The (101) surface plane of paramontroseite vanadium dioxide (O-terminated, with VO beneath) was studied in r2SCAN, where its sphere-integrated magnetisation of the outermost vanadium atoms equals 0.78 Bohr magnetons. Within r2SCAN, the (001) surface plane of monoclinic Ba$_{12}$V$_4$O$_{19}$ [C2/m] (terminated by half a plane of Ba$_2$O, with Ba beneath) is found to have a sphere-integrated magnetisation of the outermost vanadium atoms of 0.79 Bohr magnetons. The (21-30) surface plane of hexagonal RbNiCl$_3$ (rubidium nickel chloride) [P6$_3$/mmc] (Cl-terminated, with Cl, Rb and Cl beneath) was studied in r2SCAN+U, where its sphere-integrated magnetisation of the outermost nickel atoms equals 1.67 Bohr magnetons. The (10-10) surface of TiCrAs2 [P-3m1] (ending in As over Ti) was studied in r2SCAN, where its sphere-integrated magnetisation of the outermost chromium atoms equals 3.18 Bohr magnetons. Within r2SCAN, the (001) surface plane of orthorhombic CoNi$_2$ [Immm] (Ni-terminated, with Co beneath) is found to have a sphere-integrated magnetisation of the outermost nickel atoms of 0.93 Bohr magnetons and a sphere-integrated magnetisation of the outermost cobalt atoms of 2.02 Bohr magnetons. The (10-10) surface plane of hexagonal Laves phase MgCo$_2$ (Mg$_2$Co-terminated, with 2 Co beneath) was studied in r2SCAN, where its sphere-integrated magnetisation of the outermost cobalt atoms equals 1.95 Bohr magnetons. Within r2SCAN, the (100) surface of Ba2Gd(BO3)2Cl [P21/m] (ending in O over Ba) is found to have a sphere-integrated magnetisation of the outermost gadolinium atoms of 6.84 Bohr magnetons. The (111) surface of Ba2NiRhO6 [Fm-3m] (ending in half a plane of Ni over BaO3) was studied in r2SCAN+U, where its sphere-integrated magnetisation of the outermost nickel atoms equals 1.48 Bohr magnetons and its sphere-integrated magnetisation of the outermost rhodium atoms equals 1.10 Bohr magnetons. Within r2SCAN, the (100) surface of BaCu(PO4)F [P212121] (ending in O over O) is found to have a sphere-integrated magnetisation of the outermost copper atoms of 0.67 Bohr magnetons. Within r2SCAN+U, the (001) surface plane of orthorhombic WOF$_3$ [P2$_1$2$_1$2$_1$] (terminated by half a plane of F, with W beneath) is found to have a sphere-integrated magnetisation of the outermost tungsten atoms of 0.05 Bohr magnetons. Within r2SCAN+U, the (110) surface plane of triclinic MnNbF$_6$ [P-1] (F-terminated, with 2 F beneath) is found to have a sphere-integrated magnetisation of the outermost manganese atoms of 4.16 Bohr magnetons and a sphere-integrated magnetisation of the outermost niobium atoms of 0.42 Bohr magnetons. Within r2SCAN+U+rVV10, the (001) surface plane of tetragonal Rb$_3$Mn$_2$Cl$_7$ [I4/mmm] (Cl-terminated, with Rb beneath) is found to have a sphere-integrated magnetisation of the outermost manganese atoms of 4.43 Bohr magnetons. Within r2SCAN, a (100)-oriented surface of CePd₂Ga₂ [P4/nmm] (CePd₂Ga₂-terminated, with CePd₂Ga₂ beneath) is found to have a sphere-integrated magnetisation of the outermost cerium atoms of 1.08 Bohr magnetons. Within r2SCAN, the (10-11) surface plane of rhombohedral Fe$_3$Ge$_2$ [R-3m] (FeGe-terminated, with Ge beneath) is found to have a sphere-integrated magnetisation of the outermost iron atoms of 2.81 Bohr magnetons. Within r2SCAN+U+rVV10, the (101) surface plane of β-K2SO4-type rubidium tetrachlorocobaltate(II) (terminated by 2 Cl, with Rb beneath) is found to have a sphere-integrated magnetisation of the outermost cobalt atoms of 2.56 Bohr magnetons. Within r2SCAN+U, the (10-14) surface plane of rhombohedral CrMoF$_6$ [R-3] (F-terminated, with F and CrMoF$_2$ beneath) is found to have a sphere-integrated magnetisation of the outermost chromium atoms of 3.03 Bohr magnetons and a sphere-integrated magnetisation of the outermost molybdenum atoms of 0.99 Bohr magnetons. Within r2SCAN, the (112) surface of Mn3Pt [I4/mmm] (ending in Mn3Pt over Mn3Pt) is found to have a sphere-integrated magnetisation of the outermost manganese atoms of 4.11 Bohr magnetons. The (110) surface of NiSeO3 [Pnma] (ending in half a plane of Se2O2 over O) was studied in r2SCAN+U, where its sphere-integrated magnetisation of the outermost nickel atoms equals 1.65 Bohr magnetons. Within r2SCAN+rVV10, the (0001) surface plane of 2H-niobium diselenide [P6$_3$/mmc] (Se-terminated, with Nb beneath) is found to have a sphere-integrated magnetisation of the outermost niobium atoms of 0.55 Bohr magnetons. The (100) surface plane of monoclinic Au$_3$F$_8$ [P2$_1$/c] (F-terminated, with F, F and Au beneath) was studied in r2SCAN+rVV10, where its sphere-integrated magnetisation of the outermost gold atoms equals 0.02 Bohr magnetons. The (10-10) surface plane of trigonal Ba$_2$InRuO$_6$ [P-3m1] (terminated by BaO (out of Ba$_2$InRuO), with 2 O, BaInRu (out of Ba$_2$InRuO) and O beneath) was studied in r2SCAN, where its sphere-integrated magnetisation of the outermost ruthenium atoms equals 1.36 Bohr magnetons. The (110) surface of MnFe3Al2 [Cmmm] (ending in half a plane of Fe over Al, Fe and Mn) was studied in r2SCAN, where its sphere-integrated magnetisation of the outermost iron atoms equals 2.80 Bohr magnetons and its sphere-integrated magnetisation of the outermost manganese atoms equals 3.58 Bohr magnetons. The (110) surface of FePd7 [Fm-3m] (ending in half a plane of Pd over FePd3) was studied in r2SCAN, where its sphere-integrated magnetisation of the outermost palladium atoms equals 0.36 Bohr magnetons and its sphere-integrated magnetisation of the outermost iron atoms equals 3.63 Bohr magnetons. The (001) surface plane of monoclinic NiPt [C2/m] (Ni-terminated, with Pt beneath) was studied in r2SCAN, where its sphere-integrated magnetisation of the outermost nickel atoms equals 1.08 Bohr magnetons and its sphere-integrated magnetisation of the outermost platinum atoms equals 0.35 Bohr magnetons. Within r2SCAN, a (101̄1)-oriented surface of TmFe₄B [P6/mmm] (terminated by a half-occupied layer of Tm, with Fe beneath) (remark: 4f moments left out) is found to have a sphere-integrated magnetisation of the outermost iron atoms of 3.00 Bohr magnetons. The (101) surface plane of tetragonal Sc$_2$MgTi [P4/mmm] (terminated by half a plane of Ti, with Sc beneath) was studied in r2SCAN, where its sphere-integrated magnetisation of the outermost titanium atoms equals 1.48 Bohr magnetons. The (10-10) surface plane of trigonal TlMnAs$_3$S$_6$ [P31c] (terminated by half a plane of S, with S, As, Tl, As, S, 2 S, As, S, 2 Mn, S, As, 2 S, S, As, Tl, As, S, 2 S and S beneath) was studied in r2SCAN, where its sphere-integrated magnetisation of the outermost manganese atoms equals 4.33 Bohr magnetons. The (101) surface plane of tetragonal BaLa$_2$CoS$_5$ [I4/mcm] (terminated by half a plane of S, with La beneath) was studied in r2SCAN, where its sphere-integrated magnetisation of the outermost cobalt atoms equals 2.27 Bohr magnetons. Within r2SCAN, the (101) surface plane of tetragonal La$_3$Cr$_2$N$_6$ [I4/mmm] (CrN-terminated, with N beneath) is found to have a sphere-integrated magnetisation of the outermost chromium atoms of 0.48 Bohr magnetons. The (210) surface of ZrMnP [Pnma] (ending in P over Zr) was studied in r2SCAN, where its sphere-integrated magnetisation of the outermost manganese atoms equals 3.31 Bohr magnetons. Within r2SCAN, the (001) surface plane of orthorhombic CoPd [Cmcm] (CoPd-terminated, with CoPd beneath) is found to have a sphere-integrated magnetisation of the outermost cobalt atoms of 2.16 Bohr magnetons and a sphere-integrated magnetisation of the outermost palladium atoms of 0.26 Bohr magnetons. Within r2SCAN, the (110) surface of MnCu3 [Pm-3m] (ending in half a plane of Cu over MnCu) is found to have a sphere-integrated magnetisation of the outermost manganese atoms of 4.15 Bohr magnetons.